DFT results

1. RhSi [Pnma], migration of the I interstitial, at rest I takes a site of Si and pushes that atom out: DFT-r2SCAN (remark: not checked against measurements; the lowest interstitial has a host atom off its site, which may take a high barrier to reach; the small cell strains the interstitial, raising its energy; the small cell strains the saddle, raising its energy; a lower path may have been missed) migration barrier for diffusion along [010] (without zero-point energy) 2.90 eV, migration barrier for diffusion along [010] (with zero-point energy) 2.89 eV
2. NiSi [Pnma], migration of the O interstitial: DFT-r2SCAN (remark: not checked against measurements) migration barrier for diffusion along [010] (without zero-point energy) 0.52 eV, migration barrier for diffusion along [010] (with zero-point energy) 0.49 eV